Computed values

| formula | system | method | remark | in-plane infrared intensity Ix + Iy per cell [km/mol] |
|---|---|---|---|---|
| α-cristobalite SiO2(101) surface with 4.9 single silanol groups per nm² | band of the O-H stretch of weakly hydrogen-bonded OH bonded to Si (the lower in wavenumber of 2 such; one mode per cell) at the reacting site after the step O-H* + HfCp2Me2 → O-Hf(C5H5)2Me* + CH4, 1.6 nm² cell | GGA-PBEsol | not checked against measurements; the product may have lower forms; rough, from few k-points | 1300 |